Within LAK on r2SCAN geometries, an O atom (bonded to 4 In; 3.37 Å from the defect) (the lower in coupling of 2 such) at an O vacancy (charge +2; the missing O was bonded to 2 In and 1 Zn; nearest metals In at 2.4 Å, Zn at 2.5 Å, In at 2.6 Å, In at 3.3 Å and In at 3.6 Å) in a-InGaZnO (In:Ga:Zn = 10:1:1) (remark: such values missed their lab check; a learned potential made the glass; the structure isn't a minimum in HSE06; includes a lasting rearrangement of the glass; the sign means little, as η is near 1) is found to have an oxygen-17 quadrupolar coupling C_Q of 1.58 MHz.

An O atom (bonded to 3 Ga; 3.60 Å from the defect) at an O vacancy (charge +2; the missing O was bonded to 2 Ga and 1 Zn; nearest metals Ga at 2.3 Å, Zn at 2.4 Å, Ga at 2.6 Å, Ga at 3.5 Å and Ga at 3.6 Å) in amorphous In-Ga-Zn oxide (In:Ga:Zn = 1:4:1) was studied in DFT (r2SCAN) (remark: such values missed their lab check; a learned potential made the glass), where its oxygen-17 quadrupolar coupling C_Q equals 5.66 MHz and its quadrupolar asymmetry parameter ηQ equals 0.15.

An O atom (bonded to 1 Ga and 2 Zn at 1.82 to 1.97 Å) (the lower in coupling of 2 such) in a-GaZnO (Ga:Zn = 1:5) (pristine, quenched model 4) was studied in DFT (r2SCAN) (remark: such values missed their lab check; a learned potential made the glass), where its oxygen-17 quadrupolar coupling C_Q equals 4.04 MHz and its quadrupolar asymmetry parameter ηQ equals 0.16.

Within HSE06 on r2SCAN geometries, an O atom (bonded to 3 In and 2 Zn at 1.98 to 2.53 Å) in a-InZnO (In:Zn = 2:1) (pristine, quenched model 6) (remark: such values missed their lab check; a learned potential made the glass) is found to have an oxygen-17 quadrupolar coupling C_Q of -2.16 MHz.

Within HSE06 on r2SCAN geometries, an O atom (bonded to 2 In and 2 Ga; 3.51 Å from the defect) at an O vacancy (charge +2; the missing O was bonded to 4 In; nearest metals In at 2.2 Å, In at 2.4 Å, In at 2.6 Å, In at 2.7 Å and In at 3.5 Å) in amorphous In-Ga oxide (In:Ga = 2:1) (remark: such values missed their lab check; a learned potential made the glass) is found to have an oxygen-17 quadrupolar coupling C_Q of 3.36 MHz.

An O atom (bonded to 3 In and 1 Ga at 2.12 to 2.20 Å) in a-InGaO (In:Ga = 1:2) (pristine, quenched model 5) was studied in DFT (r2SCAN) (remark: such values missed their lab check; a learned potential made the glass), where its oxygen-17 quadrupolar coupling C_Q equals 2.25 MHz and its quadrupolar asymmetry parameter ηQ equals 0.87.

Within HSE06 on r2SCAN geometries, an O atom (bonded to 2 Ga and 1 Zn at 1.83 to 2.00 Å) (the lower in coupling of 2 such) in a-GaZnO (Ga:Zn = 5:1) (pristine, quenched model 5) (remark: such values missed their lab check; a learned potential made the glass) is found to have an oxygen-17 quadrupolar coupling C_Q of -5.51 MHz.

An O atom (bonded to 2 In, 1 Ga and 1 Zn; 2.99 Å from the defect) at an O vacancy holding one H (charge +1; as H on metal; the missing O was bonded to 1 In, 1 Ga and 1 Zn; nearest metals Ga at 1.8 Å, In at 2.1 Å, Zn at 2.3 Å, Ga at 3.1 Å and In at 3.7 Å) in a-InGaZnO (In:Ga:Zn = 3:2:1) was studied in HSE06 on r2SCAN geometries (remark: such values missed their lab check; a learned potential made the glass), where its oxygen-17 quadrupolar coupling C_Q equals -2.62 MHz.

An O atom (of a hydroxyl; neighbours In at 2.25 Å (which has 3 O), In at 2.27 Å (6 O), In at 2.34 Å (6 O); H at 0.986 Å; 0.99 Å from the defect) at interstitial H (charge -1; as a hydroxyl; nearest metals In at 2.3 Å, Zn at 2.5 Å, In at 2.5 Å, In at 2.7 Å and Zn at 3.0 Å) in a-InGaZnO (In:Ga:Zn = 5:1:3) was studied in HSE06 on r2SCAN geometries (remark: such values missed their lab check; a learned potential made the glass; metals trap two of the electrons, and in HSE06 such forms are almost never as stable as charge +1; includes a lasting rearrangement of the glass), where its oxygen-17 quadrupolar coupling C_Q equals -4.07 MHz and its quadrupolar asymmetry parameter ηQ equals 0.14.

Within HSE06 on r2SCAN geometries, an O atom (bonded to 2 In and 1 Ga; 2.86 Å from the defect) at interstitial H (charge +1; as a hydroxyl; nearest metals Zn at 2.4 Å, Zn at 2.5 Å, In at 2.6 Å, Ga at 2.6 Å and Ga at 2.8 Å) in a-InGaZnO (In:Ga:Zn = 4:1:1) (remark: such values missed their lab check; a learned potential made the glass) is found to have an oxygen-17 quadrupolar coupling C_Q of 4.50 MHz.

An O atom (bonded to 3 Ga at 1.83 to 1.98 Å) in amorphous Ga2O3 (defect-free, quenched sample 7) was studied in DFT (r2SCAN) (remark: such values missed their lab check; a learned potential made the glass), where its oxygen-17 quadrupolar coupling C_Q equals 4.82 MHz and its quadrupolar asymmetry parameter ηQ equals 0.47.

An O atom (bonded to 1 Ga and 3 Zn; 3.99 Å from the defect) at an O vacancy holding one H (charge -1; as H on metal; the missing O was bonded to 1 Ga and 2 Zn; nearest metals Zn at 1.5 Å, Zn at 2.1 Å, Ga at 2.7 Å, Ga at 2.9 Å and Ga at 3.4 Å) in a-GaZnO (Ga:Zn = 1:1) was studied in DFT (r2SCAN) (remark: such values missed their lab check; a learned potential made the glass; metals trap two of the electrons), where its oxygen-17 quadrupolar coupling C_Q equals 4.15 MHz and its quadrupolar asymmetry parameter ηQ equals 0.51.